Calculated properties

Q: What does CCSD(T)//ωB97X-D3(BJ) give for the gas-phase electron-impact dissociative ionization Sc(SH)₂ + e⁻ → SH⁺ + Sc(SH) + 2e⁻ (remark: not checked against measurements; a ground state's spin is unsure)?
A: The thermochemical threshold energy at 0 K is 14.18 eV.

Q: What does ωB97M-V//ωB97X-D3(BJ) give for gaseous W(CF3)F5 (name: pentafluoro(trifluoromethyl)tungsten) (remark: not checked against measurements; probably too low, as the hole spreads too widely)?
A: The vertical ionization energy is 12.21 eV.

Task: estimate the DD-PBE0 result for interstitial O in amorphous Ga-Zn oxide (Ga:Zn = 1:1) (at a site where it rests at charge 0 as a peroxide ion, with O bonded to Ga at 1.94 Å, Zn at 2.05 Å, Zn at 2.06 Å, and O bonded to Zn at 1.95 Å, Zn at 2.33 Å, Zn at 2.41 Å) (remark: a learned potential made the glass; not checked against measurements, and a related check on crystals missed; a single hole may be bound too weakly; one site in one model).
Answer: effective correlation energy U -0.51 eV

Task: estimate the r²SCAN result for an O atom (bonded to 1 Ga and 2 Zn; 3.43 Å from the defect) at an O vacancy (charge +2; the missing O was bonded to 1 Ga and 3 Zn; nearest metals Zn at 2.1 Å, Zn at 2.4 Å, Ga at 2.5 Å, Ga at 2.9 Å and Zn at 3.2 Å) in amorphous In-Ga-Zn-O (In:Ga:Zn = 1:3:6) (remark: not checked against measurements; a learned potential made the glass; the structure isn't a minimum in HSE06; includes a lasting rearrangement of the glass; without the cell's charged background, about 0.2 eV higher per unit of positive charge; with the core hole its sign may differ).
Answer: initial-state O 1s binding-energy shift (relative to its element's mean in the defect-free film) -0.49 eV and initial-state O 1s binding-energy shift (relative to the same atom without the defect) -0.22 eV

Task: estimate the PBEsol ΔSCF on r2SCAN+rVV10 geometries result for a C atom (in C8H20HfN2; bonded to 3 H and C; one of 4 alike) of the adsorbed product of the step O-H* + O-Hf(NEt2)3* → (O)2Hf(NEt2)2* + HNEt2 (earlier: Hf(NEt2)4 binds at O-H and loses NEt2 as HNEt2) on hydroxylated (1̄11) surface of monoclinic HfO₂ with 2.3 terminal and 2.3 bridging OH groups per nm² (0.76 nm⁻² coverage) (remark: its lab check passed, but had no case like this; the product may have lower forms).
Answer: core-level C 1s binding energy (from the vacuum level of the adsorbate-free surface, calibrated to one measured line) 289.80 eV

Q: What does r2SCAN on r2SCAN+rVV10 geometries give for a surface Mo atom (bonded to O and 10 Mo, and to O and Mo of the adsorbate; 1.3 Å below the adsorbate-free surface's top heavy atom) beside intact adsorbed MoO2Cl2 on O(2×1)/Mo(110) with threefold-hollow adsorption at θ_O = 0.5 (0.89 nm⁻² coverage) (remark: partly dissociated, with a bond stretched by over 18%)?
A: The Bader charge of Mo (ground state) is 0.49 e and the Bader charge of Mo (with the core hole, counting its charge) is 0.02 e.

Task: estimate the DD-r2SCAN result for Zn on Si's site in α-quartz SiO2 in P3221 (net spin 2 μB at charge +2 and 1 μB at charge +1) (remark: it has rearranged away from the named sites; the same atoms are lower as another defect; the spin is unsure; such values missed their lab check).
Answer: relaxation energy (charge +2, from the geometry of charge +1) 1.55 eV, Huang Rhys factor (charge +2, from the geometry of charge +1) 60, effective phonon energy (charge +2, along the +2/+1 configuration coordinate) 21 meV, relaxation energy (charge +1, from the geometry of charge +2) 1.80 eV, Huang Rhys factor (charge +1, from the geometry of charge +2) 64 and effective phonon energy (charge +1, along the +2/+1 configuration coordinate) 24 meV

Task: estimate the PBE0-D3(BJ)/SMD//B3LYP-D4 result for the SiON wet-etch step in which HF and H₃O⁺ jointly cleave the Si-N bond of the model cluster Si(NHSiH₃)(OSiH₃)(OH)-NHSiH₃ in water (3 additional explicit water molecules, 1 M preassociated etchant, associative pathway) (remark: this method missed its lab check; no saddle was found, so a constrained structure stands in for it).
Answer: Gibbs energy of the third transition state relative to the separated reactants (Si-N breaks, 25 °C) -1.5 kJ/mol

Task: estimate the r2SCAN-D4//ωB97X-D3(BJ) result for the protolytic elimination of CH₄ from Pt(CH₃)₂(CO)₂ + HCl to form Pt(CH₃)Cl(CO)₂ in the gas phase (remark: the same calculation in ωB97M-V missed its lab check on transition metals' reaction enthalpies).
Answer: reaction enthalpy at 298 K -105.7 kJ/mol

Task: estimate the r2SCAN+rVV10 result for the reaction Ru(EtCp)2 → C14H17Ru* + H* (by C-H scission; Ru(EtCp)2 = bis(ethylcyclopentadienyl)ruthenium) at a full inhibitor layer of butylphosphonic acid (bound by BuPO3H2 + OH* → PC4H10O3* + H2O; 5.6 per nm²), less one molecule per cell, on Cu2O(100) with 5.6 bridging OH per nm² (a model of copper's native oxide) (1.43 nm² cell) (remark: not checked against measurements; a surface atom is drawn up, over an unknown barrier; from a constrained structure, not a true saddle; the reference layer relaxed to a lower form).
Answer: transition-state energy (relative to the separated reactants) 2.76 eV, activation barrier (from the adsorbed state) 3.49 eV and shift of the transition-state energy by the inhibitor (inhibited less uninhibited surface, each at its best site) 2.25 eV

Task: estimate the r²SCAN result for an In atom (with a share of the trapped electrons; neighbours O at 2.07, 2.10, 2.30 and 2.43 Å; nearest metal Ga at 2.80 Å; 1.67 Å from the defect) at an O vacancy (charge 0; the missing O was bonded to 1 In, 1 Ga and 2 Zn; nearest metals Ga at 1.6 Å, In at 1.7 Å, Zn at 2.4 Å, Zn at 2.5 Å and Zn at 3.5 Å) in amorphous In-Ga-Zn-O (In:Ga:Zn = 4:1:1) (remark: not checked against measurements; a learned potential made the glass; with the core hole its sign may differ).
Answer: initial-state In 1s binding-energy shift (relative to its element's mean in the defect-free film) 0.22 eV and initial-state In 1s binding-energy shift (relative to the same atom without the defect) 0.62 eV

Task: estimate the GGA-PBEsol result for polar orthorhombic (Pca21) HfO2 with Ba on 6.25% of the cation sites and compensating vacancies on 3.12% of the O sites ((001) film at 0% biaxial strain, one quasi-random Hf30Ba2O62 cell, single domain, axis 1 the long one and 3 along the polarization as counted from fluorite) (remark: not checked against measurements).
Answer: piezoelectric constant d33,f of a clamped film (along its normal) -4.34 pm/V

Q: What does B2GP-PLYP-D3(BJ)//ωB97X-D3(BJ) give for the gas-phase dissociation Ca(OH) → Ca + OH (remark: not checked against measurements)?
A: The bond dissociation energy at 0 K is 3.99 eV.

Task: estimate the r²SCAN result for a Ga atom (bonded to 5 O; 3.56 Å from the defect) at an O vacancy holding one H (charge +1; as H on metal; the missing O was bonded to 1 In, 1 Ga and 1 Zn; nearest metals Ga at 1.9 Å, Zn at 2.3 Å, In at 2.6 Å, Zn at 3.0 Å and In at 3.5 Å) in amorphous In-Ga-Zn-O (In:Ga:Zn = 4:2:3) (remark: not checked against measurements; a learned potential made the glass; without the cell's charged background, about 0.2 eV higher per unit of positive charge; with the core hole its sign may differ).
Answer: initial-state Ga 1s binding-energy shift (relative to its element's mean in the defect-free film) 0.35 eV and initial-state Ga 1s binding-energy shift (relative to the same atom without the defect) 0.08 eV

Task: estimate the HSE06 on r2SCAN+rVV10 geometries result for HfO₂ in the antipolar orthorhombic Pbca structure with a non-compensated O vacancy content of 4.69% (per O site) (unstrained Hf₃₂O₆₁ supercell) (remark: not checked against measurements).
Answer: highest filled level relative to the polar Pca21 phase's (aligned at the anions) -0.02 eV and lowest empty level relative to the polar Pca21 phase's (aligned at the anions) 0.09 eV

Q: What does HSE06-D3(BJ)//r2SCAN+rVV10 give for the reaction GaCl2* + F* → Ga vacancy + GaFCl2(g) at a top Ga atom (originally bonded to 6 F) on hexacoordinate site on the (011̄2) face of GaF₃ (A = 2.01 nm² per surface cell) (remark: not checked against measurements; a state may be metastable)?
A: The desorption energy of the etch product is 3.37 eV.

Q: What does GGA-PBEsol give for interstitial Ni (Niᵢ) in gallium nitride GaN (charge state +2, 2 unpaired electrons)?
A: The distance from Ni to Ga (the 4th to 6th nearest Ga) is 2.56 Å and the stretching force constant between Ni and Ga (the 4th to 6th nearest Ga) is 3.8 eV/Å².

Task: estimate the r²SCAN result for a Ga atom (bonded to 5 O; 3.43 Å from the defect) at an O vacancy (charge 0; the missing O was bonded to 3 Ga; nearest metals Ga at 1.3 Å, Ga at 1.8 Å, Ga at 1.9 Å, Ga at 3.2 Å and Ga at 3.4 Å) in amorphous Ga₂O₃ (a-Ga₂O₃) (remark: such values missed their lab check; a learned potential made the glass; includes a lasting rearrangement of the glass).
Answer: quadrupole coupling C_Q of ⁷¹Ga -15.4 MHz and field-gradient asymmetry η 0.18

Task: estimate the r2SCAN+rVV10 result for Zn-substituted rutile TiO₂ (8-f.u. supercell, 2 Zn_Ti, 2 oxygen vacancies) (relaxed to zero stress, lowest-energy configuration sampled, SG P1) (remark: not checked against measurements; the rutile cell is probably only metastable).
Answer: effective coordination number of Ti 5, largest displacement of Ti from its ideal site 0.32 Å and largest displacement of O from its ideal site 0.56 Å

Task: estimate the RPBE//rev-vdW-DF2 result for CH3NHC adsorbed on Rh(111) (remark: the same calculation in rev-vdW-DF2 missed its lab check).
Answer: formation energy (against CH4(g), NH3(g) and H2(g)) 2.29 eV

Task: estimate the r²SCAN result for a F–H defect pair (Fᵢ–Hᵢ) in baddeleyite (ZrO₂) (lowest-energy configuration for each charge state) (remark: the pair may not be bound; not checked against measurements).
Answer: transition level above valence band (0/-2) 3.56 eV, pressure coefficient of the transition level's height above the valence band (0/-2) 7 meV/GPa and pressure coefficient of the transition level's depth below the conduction band (0/-2) -6 meV/GPa

Q: What does optB88-vdW//rev-vdW-DF2 give for CH2CHC adsorbed on Si-terminated Mo3Si(110) (remark: the same calculation in rev-vdW-DF2 missed its lab check)?
A: The formation energy (against CH4(g) and H2(g)) is 2.98 eV.

Task: estimate the r2SCAN on PBEsol geometries result for interstitial Ir at the 1/2⟨110⟩ 60° dislocation in cubic Ir in Fm3̄m (b = 1/2⟨110⟩, line direction ⟨110⟩, slip plane (111), defect spacing of 8.1 Å along the line) (remark: this method missed its lab check in other metals; may not be converged with the cell's size).
Answer: binding energy to the dislocation (positive if they attract) 7.75 eV

Q: What does rev-vdW-DF2//PBE0-D3(BJ) give for the gas-phase reaction cod → cyclo[CH2CHCHCH2CHCHCHCH] + H2 (cod: 1,5-cyclooctadiene) (remark: the same calculation in ωB97M-V missed its lab check on main-group barriers)?
A: The activation enthalpy at 298 K (one step) is 233.0 kJ/mol.

Q: What does r²SCAN give for the Si vacancy on the Si-terminated (010) surface of CrB-type ZrSi (unreconstructed surface, lowest-energy termination) (remark: not checked against measurements)?
A: The effective formation energy (against the bulk, stoichiometric crystal at 300 °C) is 1.50 eV.

Q: What does ωB97M-V//r2SCAN+rVV10 give for the reaction Zr* + F* + H(Me2amd)(g) → Zr(Me2amd)* + HF(g) (Me2amd = N,N'-dimethylacetamidinate) at a top Zr atom (originally bonded to 6 F) on (1̄11) crystal plane of beta-phase ZrF₄, as a surface (A = 1.80 nm² per surface cell) (remark: not checked against measurements)?
A: The reaction energy of the ligand's uptake is -0.21 eV.

Q: What does CCSD(T)//ωB97X-D3(BJ) give for the vapor-phase conversion of MoF₆ to Mo(N(CH₃)₂)F₅ by protonolysis with HN(CH₃)₂ (byproduct HF) (remark: the same calculation in ωB97M-V missed its lab check on transition metals' reaction enthalpies)?
A: The reaction enthalpy at 298 K is -42.8 kJ/mol.

Q: What does RPBE-D3//r2SCAN+rVV10 give for N2 adsorbed on hydroxylated hexagonal La2O3(0001), with 10.0 OH per nm² (coverage 0.83 per nm², intact) (remark: not checked against measurements; one of several forms of this termination; the surface is metastable, as it has a lower form)?
A: The adsorption energy (negative if bound) is -0.15 eV.

Task: estimate the PBEsol ΔSCF on r2SCAN+rVV10 geometries result for an O atom (bonded to 2 O) of intact adsorbed O3 on bare Cu(111) (coverage 1.14 per nm²) (remark: at best metastable, as a reacted form is lower).
Answer: core-level O 1s binding energy (from the Fermi level, calibrated to one measured line) 532.35 eV

Q: What does scalar-relativistic r2SCAN give for an isolated pair of neutral Ru and Ba atoms (lowest electronic state found)?
A: The highest occupied orbital energy (0.35 Å apart) is -4.85 eV, the highest occupied orbital energy (0.4 Å apart) is -4.77 eV, the highest occupied orbital energy (0.45 Å apart) is -4.96 eV, the highest occupied orbital energy (0.5 Å apart) is -3.26 eV, the highest occupied orbital energy (0.6 Å apart) is -5.22 eV and the highest occupied orbital energy (0.7 Å apart) is -3.33 eV.

Task: estimate the DD-RSH-CAM result for interstitial Si (Siᵢ) in LiNbO3-type LiTaO₃ (remark: this charge state isn't settled).
Answer: distance from the Si atom to its nearest neighbour, O (charge +2) 1.64 Å

Q: What does r2SCAN+rVV10 give for a bilayer of H-WSTe (Te-W-S from the bottom) on MoSe2 with its upper layer shifted 1/6 of the cell's long diagonal from AbA AcA stacking (sites lettered from the bottom, anions in capitals, strained to a common lattice, AbA BaB is at 1/3) (remark: not checked against measurements)?
A: The energy relative to AbA BaB stacking is 50.02 meV per unit cell, the interlayer spacing between the facing atomic planes is 3.772 Å and the electrostatic potential step (vacuum above minus below) is -1354.6 mV.